Computed values

compound; space group; method; result
SrRuF6; P-1; r²SCAN; "mean Bader charge on strontium atoms 1.78 e; mean Bader charge on ruthenium atoms 2.21 e; mean Bader charge on fluorine atoms -0.66 e"
Ba5Dy8Zn4O21; I4/m; r²SCAN; "mean Bader charge on barium atoms 1.53 e; mean Bader charge on dysprosium atoms 2.14 e; mean Bader charge on zinc atoms 1.23 e; mean Bader charge on oxygen atoms -1.41 e"
ScAsTe; Pnma; r²SCAN; "mean Bader charge on scandium atoms 1.64 e; mean Bader charge on arsenic atoms -0.62 e; mean Bader charge on tellurium atoms -1.02 e"
C5H8N12O5; P-1; r²SCAN+rVV10; "mean Bader charge on carbon atoms 1.01 e; mean Bader charge on hydrogen atoms 0.51 e; mean Bader charge on oxygen atoms -0.53 e; mean Bader charge on nitrogen atoms -0.54 e"
BaPd3Bi; Imma; r²SCAN+rVV10; "mean Bader charge on barium atoms 1.35 e; mean Bader charge on palladium atoms -0.45 e; mean Bader charge on bismuth atoms 0.01 e"
LaYPdAu; Amm2; r²SCAN; "mean Bader charge on lanthanum atoms 1.45 e; mean Bader charge on yttrium atoms 1.67 e; mean Bader charge on palladium atoms -1.49 e; mean Bader charge on gold atoms -1.63 e"
C14H13AuClN3; P-1; r²SCAN+rVV10; "mean Bader charge on nitrogen atoms -1.33 e; mean Bader charge on hydrogen atoms 0.08 e; mean Bader charge on gold atoms 0.22 e; mean Bader charge on carbon atoms 0.24 e; mean Bader charge on chlorine atoms -0.57 e"
CaY2Pd3Al3; Amm2; r²SCAN; "mean Bader charge on calcium atoms 1.34 e; mean Bader charge on yttrium atoms 1.66 e; mean Bader charge on palladium atoms -2.24 e; mean Bader charge on aluminum atoms 0.69 e"
Ra2YCr3O8; P4/mmm; r²SCAN+U; "mean Bader charge on radium atoms 1.59 e; mean Bader charge on yttrium atoms 2.24 e; mean Bader charge on chromium atoms 1.80 e; mean Bader charge on oxygen atoms -1.35 e"
C22H22Cl2S2; P-1; r²SCAN+rVV10; "mean Bader charge on carbon atoms -0.02 e; mean Bader charge on hydrogen atoms 0.02 e; mean Bader charge on sulfur atoms 0.26 e; mean Bader charge on chlorine atoms -0.26 e"
Sc4CoTe; P21/m; r²SCAN; "mean Bader charge on scandium atoms 1.16 e; mean Bader charge on cobalt atoms -2.92 e; mean Bader charge on tellurium atoms -1.71 e"
Mg3Ti4(PO4)6; P-1; r²SCAN+U; "mean Bader charge on magnesium atoms 1.79 e; mean Bader charge on titanium atoms 2.14 e; mean Bader charge on phosphorus atoms 3.90 e; mean Bader charge on oxygen atoms -1.55 e"
Ca3Rh4Sn13; Pm-3n; r²SCAN; "mean Bader charge on calcium atoms 1.39 e; mean Bader charge on rhodium atoms -1.07 e; mean Bader charge on tin atoms 0.01 e"
HfCuAl; P-6m2; r²SCAN; "mean Bader charge on hafnium atoms 1.33 e; mean Bader charge on copper atoms -1.83 e; mean Bader charge on aluminum atoms 0.50 e"
RhPd5Au6; Immm; r²SCAN; "mean Bader charge on rhodium atoms 0.22 e; mean Bader charge on palladium atoms 0.06 e; mean Bader charge on gold atoms -0.09 e"
Fr3La(PO4)2; P-3m1; r²SCAN; "mean Bader charge on francium atoms 0.89 e; mean Bader charge on lanthanum atoms 2.29 e; mean Bader charge on phosphorus atoms 3.85 e; mean Bader charge on oxygen atoms -1.58 e"
CaAgGa; C2/m; r²SCAN; "mean Bader charge on calcium atoms 1.39 e; mean Bader charge on silver atoms -0.83 e; mean Bader charge on gallium atoms -0.56 e"
CrTiMoO6; P42nm; r²SCAN+U; "mean Bader charge on chromium atoms 1.94 e; mean Bader charge on titanium atoms 2.42 e; mean Bader charge on molybdenum atoms 2.69 e; mean Bader charge on oxygen atoms -1.17 e"
LaZn2Ga; P63/mmc; r²SCAN; "mean Bader charge on lanthanum atoms 1.40 e; mean Bader charge on zinc atoms -0.41 e; mean Bader charge on gallium atoms -0.58 e"
TlAg2RhBr6; R-3; r²SCAN+rVV10; "mean Bader charge on thallium atoms 0.68 e; mean Bader charge on silver atoms 0.50 e; mean Bader charge on rhodium atoms 0.74 e; mean Bader charge on bromine atoms -0.40 e"
Hf4MoC3N2; R-3m; r²SCAN; "mean Bader charge on hafnium atoms 2.09 e; mean Bader charge on molybdenum atoms 1.43 e; mean Bader charge on carbon atoms -1.99 e; mean Bader charge on nitrogen atoms -1.92 e"
Sc6Co2Si; Immm; r²SCAN; "mean Bader charge on scandium atoms 1.23 e; mean Bader charge on cobalt atoms -2.27 e; mean Bader charge on silicon atoms -2.43 e"
Ca5Pt2Au2; Cmce; r²SCAN; "mean Bader charge on calcium atoms 1.36 e; mean Bader charge on platinum atoms -1.85 e; mean Bader charge on gold atoms -1.56 e"
Ra2SrBi2; Cmc21; r²SCAN+rVV10; "mean Bader charge on radium atoms 1.29 e; mean Bader charge on strontium atoms 1.31 e; mean Bader charge on bismuth atoms -1.94 e"
Y2Ta4Ga3N3; C2/c; r²SCAN; "mean Bader charge on yttrium atoms 1.60 e; mean Bader charge on tantalum atoms 1.24 e; mean Bader charge on gallium atoms -0.88 e; mean Bader charge on nitrogen atoms -1.84 e"
CsK2ScI6; R3; r²SCAN+rVV10; "mean Bader charge on cesium atoms 0.82 e; mean Bader charge on potassium atoms 0.84 e; mean Bader charge on scandium atoms 1.84 e; mean Bader charge on iodine atoms -0.72 e"
NiZnGa; Amm2; r²SCAN; "mean Bader charge on nickel atoms -0.44 e; mean Bader charge on zinc atoms 0.20 e; mean Bader charge on gallium atoms 0.24 e"
Y4RuAg3; P4/mmm; r²SCAN; "mean Bader charge on yttrium atoms 1.57 e; mean Bader charge on ruthenium atoms -1.88 e; mean Bader charge on silver atoms -1.46 e"
SrZrSi3O9; P-6c2; r²SCAN; "mean Bader charge on strontium atoms 1.73 e; mean Bader charge on zirconium atoms 2.77 e; mean Bader charge on silicon atoms 3.33 e; mean Bader charge on oxygen atoms -1.61 e"
ordered ZrIn0.8Ga0.2; P4/mmm; r²SCAN; "mean Bader charge on zirconium atoms 0.90 e; mean Bader charge on indium atoms -0.86 e; mean Bader charge on gallium atoms -1.09 e"
Na3CeNp2N6; C2/m; r²SCAN; "mean Bader charge on sodium atoms 0.84 e; mean Bader charge on cerium atoms 2.00 e; mean Bader charge on neptunium atoms 2.24 e; mean Bader charge on nitrogen atoms -1.50 e"
C3H5CuN4S; P21/c; r²SCAN+rVV10; "mean Bader charge on copper atoms 0.73 e; mean Bader charge on carbon atoms 0.27 e; mean Bader charge on nitrogen atoms -0.47 e; mean Bader charge on hydrogen atoms 0.04 e; mean Bader charge on sulfur atoms 0.12 e"